First-principles data

[MACE-MPA-0 (machine-learned potential)] CrPt6Al (P4/mmm): single-crystal elastic constant C44 = 114.1 GPa, Poisson's ratio (Voigt–Reuss–Hill average) = 0.328, polycrystalline longitudinal sound velocity = 4.542 km s⁻¹, polycrystalline transverse sound velocity = 2.299 km s⁻¹, Debye temperature Θ_D from the average sound velocity = 310.4 K
[DFT-HSE06] F₇PbSb (P-1, #2), at 2 GPa: calculated smallest direct gap = 5.464 eV, m_h* (harmonic average over directions) = 2.753 m_0
[DFT-PBEsol] antifluorite ORb₂: Poisson's ratio (Voigt–Reuss–Hill average) = 0.337, polycrystalline longitudinal sound velocity = 3.135 km s⁻¹, polycrystalline transverse sound velocity = 1.555 km s⁻¹, Debye temperature Θ_D from the average sound velocity = 177.6 K
[PET-OMat-S (machine-learned potential)] Al₅GaNP₅ (P3m1, #156): ΔH_f = -0.53 eV/atom
[DFT-r2SCAN] PSb (C2/m, #12), at 2 GPa: D(E) averaged from about 0.2 eV below to about 0.2 eV above E_F = 0.207 states/eV per atom, mean carrier speed at the Fermi energy = 10.59 10⁵ m/s
[DFT-r2SCAN] Fe12Co3Ni (Pm-3m): ΔH_f = -0.11 eV/atom
[MACE-MPA-0 (machine-learned potential)] Mn₂Te (Cmcm, #63) (remark: not the ground state; doubtful: it includes the strain energy of another functional's geometry): ΔH_f = -0.08 eV/atom
[RPA@r²SCAN] ordered In₀.₅Al₀.₅Se (R-3m, #166): ΔH_f = -0.78 eV/atom
[DFT-PBEsol] Co₂GeIn (Fm-3m, #225): V/N = 13.3 Å^3/atom
[HSE06+D3(BJ)] C₂₀H₁₆Br₄FeS₈Se₈ (P-1, #2), under uniaxial strain of +1% in the [010] direction: highest spin moment of any atom = 4.026 μ_B
[DFT-HSE06] Ag₂BaGeS₃Se (P2₁, #4): calculated smallest direct gap = 1.588 eV
[DFT-r2SCAN] Al₄BaO₇ (C2/c, #15), under uniaxial strain of +3.6% in the [001] direction: E_strained − E_unstrained = 8.938 meV atom⁻¹, uniaxial stress (tension positive) = 5.974 GPa
[DFT-PBEsol] LiScRhSb (F-43m): min. optical phonon freq. at Γ (imag. as negative) = 160.7 cm^-1
[DFT-r2SCAN] Co₃Mo₃Ni₂ (Pmm2, #25), at the lattice parameters of Mo₃Co₃Pt₂: D(E) averaged from about 0.2 eV below to about 0.2 eV above E_F = 0.919 states/eV per atom, spin polarization P close to the Fermi level = -22.33 %, highest spin moment of any atom = 2.090 μ_B
[DFT-PBEsol] Nb4Ta3Mo2 (P-3m1) (remark: doubtful): D(E) averaged from about 0.2 eV below to about 0.2 eV above E_F = 0.982 states/eV per atom
[DFT-HSE06] AlCrHfRu (F-43m, #216), +0.8% (111) biaxial strain: magnetic moment per atom = 0.75 μ_B/atom
[r²SCANh] Sr2CdSeO6 (Fm-3m), on the lattice of Ba2CdSeO6: calculated band gap = 1.45 eV
[PET-OMat-S (machine-learned potential)] Ni5Te8 (C2/m): min. optical phonon freq. at Γ (imag. as negative) = 57.41 cm^-1
[DFT-HSE06] Cr₂O₅Pb (P2₁/m, #11) (remark: not the ground state; doubtful): m_e* = 4.82 m_0
[DFT-r2SCAN] CdPbSeTe (P4/nmm, #129), at the lattice parameters of CdHgSeTe: mean distance to the closest neighbouring atom = 2.821 angstrom, mean bond length between the Pb site and its 6 nearest neighbours = 3.137 angstrom
[mBEEF] Ge₄Ir₈Li₃Mg (I4/mmm, #139) (remark: doubtful: it includes the strain energy of another functional's geometry): ΔH_f = -0.30 eV/atom
[MACE-MPA-0 (machine-learned potential)] N₃Na (R-3m, #166): V/N = 16.0 Å^3/atom
[HSE06+D3] C₁₁H₇N (P2₁, #4), at 3 GPa: calculated smallest direct gap = 3.334 eV
[PBEsol+DMFT] MnNi₄PtRu₂ (P4/mmm, #123): largest screened d-shell local moment in the paramagnetic phase = 2.595 μ_B, maximum instantaneous local moment of a d shell = 3.100 μ_B